Computed values

glassy GeO$_{2}$, reaction Ge-O + CH3OH → Ge-OCH3 + H-O of one molecule with one Ge-O bond, product state for one 1.77 Å Ge–O bond chosen for a low-energy transition state, attacked Ge bonded to 4 O, leaving O bonded to 2 Ge with a bond angle of 124° by r²SCAN+rVV10 (remark: a learned potential made the glass) -> distance from the attacked Ge to the leaving O 3.27 Å, distance from the attacked Ge to the molecule's O 1.77 Å, distance from the molecule's O to the transferred H 1.68 Å, distance from the leaving O to the transferred H 0.99 Å